Computed values

tetragonal VPd5Te2 in I4/mmm, No. 139, double counting: fixed, bands: r2scan, kelvin: 600 by r2SCAN+DMFT at 600 K with a fixed double counting => magnetic ions' share of the states at the poorer edge of the gap by DMFT, taken as 0 if there is no gap or a wide band sets it 0.00 %
Co2FeGa in Fm-3m, double counting: fixed, bands: r2scan, kelvin: 600 by r2SCAN+DMFT at 600 K with a fixed double counting => magnetic ions' share of the states at the poorer edge of the gap by DMFT, taken as 0 if there is no gap or a wide band sets it 0.00 %, mean lasting moment of the Fe atoms by DMFT 2.61 μB